restructured model of amorphous Si₃N₄ containing NH₂ and NH, one impact of a neutral 25 eV H atom, incident along the normal, aimed at a point 0.1 Å from the highest Si atom, on a line that passes 0.60 Å from H 0.7 Å above the top and 0.66 Å from N at the top, slab at 0 K | r²SCAN molecular dynamics (remark: one trajectory, not a mean; a learned potential made the glass) | highest recoil energy among the slab's hydrogen atoms: 2.00 eV